The etch step (*Si)(*SiH)Si(OH)2 + HF(g) → (*Si)SiF(OH)2 + *SiH2 (HF breaking the Si-Si chain bond; once the site has reacted with 1 H2O) on Si(110), with one H on each top Si atom (1.25 nm² cell) was studied in transition-state theory on r²SCAN+rVV10 (remark: this method missed its lab check on barriers), where its common logarithm of the rate in s⁻¹ per empty site for crossing the barrier from the gas at 1 Torr and 25 °C equals -13.4, its common logarithm of the rate in s⁻¹ per empty site for crossing the barrier from the gas at 1 Torr and 250 °C equals -6.5, its common logarithm of the rate in s⁻¹ per empty site for crossing the barrier from the gas at 1 Torr and 600 °C equals -2.7, its log10 of the elementary-step rate constant in s⁻¹ from the adsorbed state at T = 25 °C equals -12.2, its log10 of the elementary-step rate constant in s⁻¹ from the adsorbed state at T = 250 °C equals -1.6 and its log10 of the elementary-step rate constant in s⁻¹ from the adsorbed state at T = 600 °C equals 4.2.
The reaction O-Ti(OEt)3* + H2O → O-Ti(OH)(OEt)2* + EtOH (co-reactant's ligand exchange; following O-H* + Ti(OEt)4 → O-Ti(OEt)3* + EtOH; the grafted Ti is bonded to one O of the surface) on (101)-oriented alpha-cristobalite SiO2 with a silanol number of 4.9 OH/nm2 (all single silanols) (1.63 nm² supercell) was studied in transition-state theory on rev-vdW-DF2//r²SCAN+rVV10 (remark: r2SCAN+rVV10 missed its lab check on barriers; the products lie above the transition state), where its log_10 r for barrier crossing from the gas phase (r in s⁻¹ per unoccupied site, p = 1 Torr, T = 300 °C) equals 4.9, its log_10 r for barrier crossing from the gas phase (r in s⁻¹ per unoccupied site, p = 1 Torr, T = 400 °C) equals 4.4, its log10 surface reaction rate constant (s⁻¹, from the adsorbed state, 100 °C) equals 9.8, its log10 surface reaction rate constant (s⁻¹, from the adsorbed state, 200 °C) equals 10.4, its log10 surface reaction rate constant (s⁻¹, from the adsorbed state, 300 °C) equals 10.8 and its log10 surface reaction rate constant (s⁻¹, from the adsorbed state, 400 °C) equals 11.0.
Within transition-state theory on rev-vdW-DF2//r²SCAN+rVV10, the reaction PH3(g) → PH2* + H* (dissociative adsorption) at two bonded surface atoms (bare C and bare C) on otherwise H-passivated C(110) diamond surface (1.07 nm² surface cell) (remark: r2SCAN+rVV10 missed its lab check on barriers) is found to have a lg(r/s⁻¹) per free surface site, gas → TS, 1 Torr, 700 °C of 3.5, a lg(r/s⁻¹) per free surface site, gas → TS, 1 Torr, 900 °C of 3.7 and a lg(r/s⁻¹) per free surface site, gas → TS, 1 Torr, 1100 °C of 3.8.
The etch step (*Ge)(*GeH)2Ge• + BCl3(g) → (*Ge)(*GeH)2GeCl + BCl2(g) (the dangling bond taking Cl from BCl3) on H-terminated Ge(110) (one H per surface Ge atom) (1.36 nm² surface cell) was studied in transition-state theory on HSE06-D3(BJ)//r²SCAN+rVV10 (remark: this method missed its lab check on barriers; semilocal DFT tends to lower or remove radicals' barriers; the products lie above the transition state), where its common logarithm of the rate in s⁻¹ per empty site for crossing the barrier from the gas at 1 Torr and 25 °C equals -14.1, its common logarithm of the rate in s⁻¹ per empty site for crossing the barrier from the gas at 1 Torr and 250 °C equals -7.0, its common logarithm of the rate in s⁻¹ per empty site for crossing the barrier from the gas at 1 Torr and 600 °C equals -3.0, its log10 of the elementary-step rate constant in s⁻¹ from the adsorbed state at T = 25 °C equals -9.8, its log10 of the elementary-step rate constant in s⁻¹ from the adsorbed state at T = 250 °C equals -0.1 and its log10 of the elementary-step rate constant in s⁻¹ from the adsorbed state at T = 600 °C equals 5.1.
Within transition-state theory on RPBE//r²SCAN+rVV10, the etch step F2(g) → F (on a further Ge and a further Si) + F (on the site's neighbour Si), with the surface's Ge-Si parted (the first reaction of F2 near the Ge-Si back bond of (*Ge)(*Si)(*SiF)GeF) on Si0.5Ge0.5(100)(2×1) with two F per dimer (one on each atom) (at a site with one Ge that starts bonded to F at 1.75, Si at 2.40, Si at 2.47 and Ge at 2.44 Å, 1.22 nm² cell) (remark: r2SCAN+rVV10 missed its lab check on barriers; another bond may react more easily; one random arrangement of the alloy; the saddle may be that of another motion) is found to have a common logarithm of the rate in s⁻¹ per empty site for crossing the barrier from the gas at 1 Torr and 25 °C of 1.1, a common logarithm of the rate in s⁻¹ per empty site for crossing the barrier from the gas at 1 Torr and 250 °C of 2.2 and a common logarithm of the rate in s⁻¹ per empty site for crossing the barrier from the gas at 1 Torr and 600 °C of 3.0.